First-principles data

Crystal; Symmetry; System; Theory; Vibrational energy ħω of N in the fixed host (lowest of three modes) [meV]; Vibrational energy ħω of N in the fixed host (middle of three modes) [meV]; Vibrational energy ħω of N in the fixed host (highest of three modes) [meV]
TiB2; P6/mmm; N trapped at a vacancy of Ti, N adjacent to 2 B; DFT (r2SCAN); 38; 51; 97